Calculated properties

compound & space group & system & functional & result \\
\hline
MgSc2In & Cmcm & neutral Sc-on-In antisite, 32-atom cell & r2SCAN & D(E) averaged from about 0.4 eV below to about 0.4 eV above E$_{F}$ 0.869 states/eV per atom \\
La$_{2}$Pd$_{2}$Cu & No. 71 & V$_\text{La}^{0}$, 40-atom cell, chemical potentials of the pure elements & r2SCAN & formation energy E$_{f}$ 1.70 eV \\